First-principles data

The (Va_N + Mg_Si) complex in β-N₄Si₃ (charge -2, spin 1/2, on the N site with 3 Si at a mean 1.73 Å, about Cs symmetry, nucleus: N with 3 Si at 1.72 to 1.78 Å, 1.78 Å from the atom with the most spin) was studied in r2SCAN on HSE06 geometries, where its quadrupole coupling eQVzz/h of ¹⁴N equals -2.29 MHz and its net spin on the atom (in its Voronoi cell) equals 0.009 electrons.